First-principles data

Crystal; Symmetry; Case; Functional; Remark; Result; experiment
tetragonal Hf5Fe4Al; No. 123; -; HISS; doubtful; DOS spin polarization near E_F 29.19 %; -
FeCo3Al2; P4/mmm; +0.5% uniaxial strain along [001]; r²SCAN; doubtful; DOS spin polarization near E_F 13.63 %; -
Sc4ZrFe5; P4/mmm; at 6 GPa; WC; doubtful; DOS spin polarization near E_F -57.51 %; -
Sr2IrO4; I4/mmm; -; r²SCAN; -; "DOS spin polarization near E_F -51.83 %; second-order elastic constant C13 69.72 GPa; second-order elastic constant C33 268.4 GPa; second-order elastic constant C44 61.42 GPa; largest atomic spin magnetic moment 0.492 Bohr magnetons; ν_VRH 0.301"; Sr2IrO4 (I41/acd): ordered moment = 0.3 μB (for Ir)